Computed values

Within r²SCAN ΔSCF on r²SCAN+rVV10 geometries, a surface Ga atom (bonded to 4 O, and to S of the adsorbate; 1.7 Å below the adsorbate-free surface's top heavy atom) beside intact adsorbed H2S on bare amorphous InGaZnO4 (coverage 0.86 per nm²) (remark: its lab check passed, but had no case like this; one small patch, and a learned potential made the glass; at best metastable, as a reacted form is lower) is found to have a ΔE_B(Ga 2p3/2) relative to the substrate line of -0.16 eV, a Ga 2p3/2 initial-state shift vs. the substrate line of -0.34 eV and a final-state component of the Ga 2p3/2 CLS (referenced to the substrate line) of 0.18 eV.